{"formula": "Zn2AgSr2", "sg": "C2/m, #12", "xc": "DFT-r2SCAN", "formation energy from the elements [eV per atom]": -0.2}
{"formula": "Pt4InB", "sg": "C2/c", "xc": "DFT-r2SCAN", "formation energy from the elements [eV per atom]": -0.3}
{"formula": "Co5Ge", "sg": "Cmmm, #65", "xc": "DFT-r2SCAN", "formation energy from the elements [eV per atom]": 0.0}
{"formula": "Fe2YO4", "sg": "P-1, #2", "xc": "r2SCAN+U", "formation energy from the elements [eV per atom]": -2.4}